Formula & Space group & System & Theory & Remark & Work function [eV] \\
\hline
MnIr2Al4 intermetallic & R-3m, #166 & (0001) surface, 6.7 Å film & r2SCAN meta-GGA & doubtful & 4.16 \\